DFT results

GaP (space group F-43m), interstitial Ni at the Ga core of the 30° Shockley partial, Burgers vector 1/6⟨112⟩, line along ⟨110⟩, glide plane (111), core structure: glide set, with its core atoms paired along the line, one defect per 15.4 Å of line by dielectric-dependent r2SCAN hybrid on r2SCAN geometries (remark: the same calculation in r2SCAN missed its lab check in Si) -> binding energy to the dislocation (positive if they attract, charge 0) 0.61 eV